Si: the Si(001) surface with 2 Br and 1 H added, and 2 Si removed, structure 24d6bf by DFT (r2SCAN) -> energy from the start 0.03 eV